First-principles data

InGaZnO₄ in a low-density amorphous state at 4.75 g/cm³, O atom (bonded to 2 In, 1 Ga and 1 Zn; 3.03 Å from the defect) at an O vacancy (charge 0; the missing O was bonded to 2 Ga and 1 Zn; nearest metals Ga at 2.1 Å, Ga at 2.4 Å, Zn at 2.6 Å, In at 3.6 Å and In at 3.6 Å)
functional: r2SCAN meta-GGA
remark: not checked against measurements; a learned potential made the glass; with the core hole its sign may differ
initial-state oxygen 1s core-electron binding energy minus its mean value in the film without defects: 0.84 eV
initial-state O 1s core-level shift (CLS) from the same atom's binding energy in the pristine structure: -0.10 eV